First-principles data

Within DFT-PBEsol, tetragonal TbIr₂Si₂ (100) (I4/mmm, No. 139) (thickness t = 8.1 Å) is found to have a net magnetic moment μ of 1.18 Bohr magnetons per atom.
Within DFT-r2SCAN, the (110) surface of Mn2Ni4Zn3 (C2/m) (9.9 Å film) is found to have a net magnetic moment μ of 1.01 Bohr magnetons per atom.
Within DFT-r2SCAN, tetragonal Sc₈MnFeAl₆ (I4/mmm, No. 139) is found to have a net magnetic moment μ of 0.26 Bohr magnetons per atom.
Cu2MoBr6 (R-3) was studied in HSE03, where its net magnetic moment μ equals 0.22 Bohr magnetons per atom.
cubic MnPtCuAl (110) (F4̄3m, No. 216) (thickness t = 8.5 Å) was studied in DFT-PBEsol, where its net magnetic moment μ equals 0.99 Bohr magnetons per atom.
tetragonal VOF (001) (P4₁2₁2, No. 92) (thickness t = 6.1 Å) was studied in DFT-r2SCAN, where its net magnetic moment μ equals 0.67 Bohr magnetons per atom.
tetragonal Co₂Pt (I4/mmm, No. 139) was studied in HISS, where its net magnetic moment μ equals 1.43 Bohr magnetons per atom.
The (001) surface of PdNi4Cu4 (I4/mmm) (5.3 Å film) was studied in r2SCAN+rVV10, where its net magnetic moment μ equals 0.33 Bohr magnetons per atom.
Within DFT-PBEsol, tetragonal CaMnAsH (100) (P4/nmm, No. 129) (thickness t = 5.7 Å) is found to have a net magnetic moment μ of 0.60 Bohr magnetons per atom.
Within r2SCAN+rVV10, monoclinic ScInCrF₆ (100) (C2, No. 5) (thickness t = 11.6 Å) is found to have a net magnetic moment μ of 0.44 Bohr magnetons per atom.
monoclinic MnAsSe₄ (C2/m, No. 12) was studied in rVV10, where its net magnetic moment μ equals 0.39 Bohr magnetons per atom.
Within DFT (LDA), an ultrathin sheet of rhombohedral TiCr₃Te₈ (R3̄m, No. 166) (1L) is found to have a net magnetic moment μ of 0.62 Bohr magnetons per atom.